DFT results

Task: estimate the DFT-r2SCAN result for AsGa2In2Sb3 [Pmm2].
Answer: E_form -0.24 eV per atom

Q: What does PBEsol+SOC give for MgMoRu2 [P4/mmm] (remark: doubtful: it includes the strain energy of another functional's geometry)?
A: The E_form is -0.02 eV per atom.

Q: What does PET-OMat-S (machine-learned potential) give for C4TaV2W [P2/m]?
A: The E_form is -0.34 eV per atom.

Q: What does MS-PBEl give for MoP4Ta2W [P3m1] (remark: doubtful: it includes the strain energy of another functional's geometry)?
A: The E_form is -0.61 eV per atom.

Task: estimate the DFT-PBEsol result for Ga3As2Sb [Cmc21].
Answer: E_form -0.22 eV per atom

Q: What does DFT-HSE06 give for Pd2CuSn4 [R-3m]?
A: The E_form is -0.37 eV per atom.

Q: What does DFT-HSE06 give for Be3Hg2S5 [R3m]?
A: The E_form is -0.66 eV per atom.

Task: estimate the DFT-r2SCAN result for SSe2Sn5Te2 [R3m].
Answer: E_form -0.34 eV per atom